a Si dangling bond (backed by three N) near the interface of Si3N4 on the polar faces of Al0.25Ga0.75N, 5.1 Å into the amorphous Si3N4 from interface 2, the N face, (000-1), of Al0.25Ga0.75N against Si3N4, total charge 0, reaction: among the atoms of Si-H + NH3, a step that breaks Si-H, Si-H and N-H and forms Si-H, Si-H and H-N; HSE (remark: one path at one site in one model; not checked against measurements); energy of the initial state relative to the neutral passivated site alone and NH3 in the gas 0.69 eV; energy of the final state relative to the neutral passivated site alone and NH3 in the gas 0.69 eV